Cu2CoGeSe4 [#31] by r2SCAN meta-GGA → shortest Co–Se distance 2.38 Å, shortest Cu–Se distance 2.39 Å, shortest Ge–Se distance 2.39 Å
ordered Rb0.25Na0.75CaBr3 [#204] by r2SCAN+rVV10 → shortest Ca–Br distance 2.86 Å, shortest Na–Br distance 2.89 Å, shortest Rb–Br distance 3.83 Å
FeNi6Zn5 [#65] by r2SCAN meta-GGA → shortest Fe–Ni distance 2.46 Å, shortest Ni–Zn distance 2.46 Å
SrSn2Sb [#123] by r2SCAN+rVV10 → NN Sn–Sn separation 3.34 Å, shortest Sr–Sb distance 3.34 Å
Ge(SH)2S [Imm2] by r2SCAN+rVV10 → shortest H–S distance 1.35 Å, shortest Ge–S distance 2.20 Å
Eu2CuO4 [#139] by r2SCAN meta-GGA → shortest Cu–O distance 1.94 Å, shortest Eu–O distance 2.29 Å
MgZrCo [#63] by r2SCAN meta-GGA → shortest Mg–Co distance 2.59 Å, shortest Zr–Co distance 2.64 Å
Cd3IO6 [#148] by r2SCAN meta-GGA → shortest I–O distance 1.90 Å, shortest Cd–O distance 2.19 Å
NaScB2O5 [#14] by r2SCAN meta-GGA → shortest B–O distance 1.34 Å, shortest Sc–O distance 2.03 Å, shortest Na–O distance 2.33 Å
Y6SnSe4 [#63] by r2SCAN+rVV10 → shortest Y–Se distance 2.78 Å, shortest Y–Sn distance 3.06 Å
LaYSi [#129] by r2SCAN meta-GGA → shortest Y–Si distance 3.03 Å, shortest La–Si distance 3.21 Å
Ag2Cl3 [#15] by r2SCAN+rVV10 → shortest Ag–Cl distance 2.51 Å
Cu2PdAsSe4 [I-4] by r2SCAN meta-GGA → shortest Cu–Se distance 2.39 Å, shortest Pd–Se distance 2.46 Å, shortest As–Se distance 2.49 Å
Sr2Pt4SnBi3 [#115] by r2SCAN+rVV10 → shortest Pt–Bi distance 2.71 Å, shortest Pt–Sn distance 2.72 Å, shortest Sr–Pt distance 3.51 Å
NbAsO4 [#4] by r2SCAN meta-GGA → shortest As–O distance 1.78 Å, shortest Nb–O distance 1.82 Å
NaAgMnBr4 [#74] by r2SCAN+U+rVV10 → shortest Mn–Br distance 2.52 Å, shortest Ag–Br distance 2.85 Å, shortest Na–Br distance 2.89 Å